First-principles data

Al2SiO5 with an amorphous structure, reaction Al-O + HCl → Al-Cl + H-O of one molecule with one Al-O bond, lowest among the bonds of this kind examined by r2SCAN on r2SCAN+rVV10 geometries (remark: barely checked against measurements; a learned potential made the glass; probably about 0.2 eV too low, to judge by coupled cluster on molecules; the search is unsure in glasses with a metal; the molecule may have easier ways to react) → TS energy (relative to the isolated molecule and bare glass) 0.02 eV
a-GaZnO (Ga:Zn = 5:1), O atom (neighbours Ga at 1.87 Å (which has 4 O), Ga at 1.90 Å (5 O), Ga at 1.92 Å (4 O); 2.57 Å from the defect) at interstitial H (charge -1; as H on metal; nearest metals Ga at 1.7 Å, Zn at 1.7 Å, Ga at 3.0 Å, Ga at 3.1 Å and Ga at 3.2 Å) by r2SCAN ΔSCF (remark: not checked against measurements; a learned potential made the glass; usually not the lowest form at this charge; includes a lasting rearrangement of the glass; without the cell's charged background, about 0.2 eV higher per unit of positive charge) → O 1s XPS binding energy shift vs. the mean over O atoms in the defect-free film -0.07 eV
F on N's site with added H near the interface of Al2O3 on GaN(0001), 4.7 Å into the GaN from its (0001) gallium-face interface with Al2O3 (interface 1) by hybrid DFT (HSE06) (remark: one site in one model; its depth differs with its charge) → total spin magnetization in charge state +2 1 Bohr magnetons, maximum Hirshfeld spin moment on a single atom (Ga), charge state +2 0.30 Bohr magnetons
clean Co(0001), surface Co atom (bonded to 9 Co, and to B and Cl of the adsorbate; 0.1 Å above the adsorbate-free surface's top heavy atom; one of 3 alike) beside intact adsorbed BCl3, 1.19 nm⁻² coverage by RPBE ΔSCF on r2SCAN+rVV10 geometries (remark: its lab check passed, but had no case like this; its calibration, in a metal, may not carry over; at best metastable, as a reacted form is lower; about the mean of a spin-split line) → Co 2p3/2 binding energy (referenced to the Fermi level, calibrated to one measured line) 778.19 eV
amorphous HfO2 with 6.7 OH per nm², C atom (in C6H17HfN2O; bonded to 2 H, N and C; 1.1 Å below the adsorbate-free surface's top heavy atom) of the adsorbed product of the step O-Hf(NEtMe)3* + H2O → O-Hf(NEtMe)2(OH)* + HNEtMe (earlier: Hf(NEtMe)4 binds at O-H and loses NEtMe as HNEtMe), coverage 0.84 per nm² by r2SCAN ΔSCF on r2SCAN+rVV10 geometries (remark: its lab check passed, but had no case like this; one small patch, and a learned potential made the glass; the product may have lower forms) → C 1s BE (vs. E_vac of the adsorbate-free surface, one-point calibration to experiment) 289.63 eV
gaseous CrOCl3, name: trichlorooxochromium by binary-encounter-Bethe (BEB) theory on G0W0 levels//ωB97X-D3(BJ) (remark: not checked against measurements) → maximum total electron ionization cross section σ_max 14.4 Å², electron energy at which the ionization cross section peaks 78 eV
NH2/NH-terminated β-Si3N4(0001) (6.0 NH2 nm⁻², 6.0 NH nm⁻²), band of the wag of CH2 bonded to C and Si (mixed with the bend of NH bonded to two Si; one mode per cell) at the reacting site after the step N-H* + Si(nPr)(OMe)3 → N-Si(nPr)(OMe)2* + MeOH, in-plane cell area of 1.5 nm² by DFT-PBEsol (remark: such values missed their lab check in r2SCAN+rVV10; the product may have lower forms) → vibrational frequency in the harmonic approximation 1168 cm⁻¹
amorphous Al2O3 with 7.2 OH per nm², surface Al atom (bonded to 5 O, and to O of the adsorbate; 2.0 Å below the adsorbate-free surface's top heavy atom) beside intact adsorbed Ti(OiPr)4, coverage 0.45 per nm² by PBEsol ΔSCF on r2SCAN+rVV10 geometries (remark: its lab check passed, but had no case like this; one small patch, and a learned potential made the glass; the surface is metastable, as it has a lower form; its calibration, in a metal, may not carry over; a bond of the surface opens) → Al 2p3/2 BE (vs. E_vac of the adsorbate-free surface, one-point calibration to experiment) 79.50 eV
trimethylsilylated α-cristobalite SiO2(101) (2.4 OSiMe3/nm², 2.4 OH/nm²), C atom (in a molecule with no bond to the surface; bonded to H and 2 C; one of 4 alike) of intact adsorbed benzotriazole, 0.61 nm⁻² coverage by r2SCAN on r2SCAN+rVV10 geometries (remark: one of several forms of this termination) → ground-state q_Bader(C) 0.03 e, C Bader charge (core-hole state, incl. hole charge) -1.21 e, ΔN_Bader of the adsorbate (core-hole state minus ground state, overestimates charge transfer) 0.07, max–min spread in initial-state C 1s chemical shifts among like atoms 0.16 eV
bare hexagonal La2O3(0001) surface, surface O atom (bonded to 3 La, and to C of the adsorbate; 0.4 Å above the adsorbate-free surface's top heavy atom) beside intact adsorbed hexafluoroacetylacetone (enol), 0.83 nm⁻² coverage by r2SCAN on r2SCAN+rVV10 geometries → ground-state q_Bader(O) -1.28 e
Cl/Si(100)-(2×1) (1 ML, one Cl per dimer atom), S atom (in F2S, which has no bond to the surface; bonded to 2 F) of reacted SF4 (split into F2S (with no bond to the surface) and 2 × F (on Si)), 0.85 nm⁻² coverage by r2SCAN+rVV10 (remark: other products may be lower) → d_S-F 1.60 angstrom, height above the topmost non-hydrogen atom of the adsorbate-free surface 1.6 angstrom
gaseous Mg(NH2)(OiPr), name: amido(isopropoxo)magnesium by G0W0@ωB97X-D3(BJ)//ωB97X-D3(BJ) (remark: not checked against measurements) → vertical ionization energy from occupied level 2 (counted from the HOMO, degenerate levels as one) 9.6 eV, vertical ionization energy from occupied level 3 (counted from the HOMO, degenerate levels as one) 12.5 eV, vertical ionization energy from occupied level 4 (counted from the HOMO, degenerate levels as one) 12.5 eV, vertical ionization energy from occupied level 5 (counted from the HOMO, degenerate levels as one) 13.3 eV, vertical ionization energy from occupied level 6 (counted from the HOMO, degenerate levels as one) 13.5 eV, vertical ionization energy from occupied level 7 (counted from the HOMO, degenerate levels as one) 14.4 eV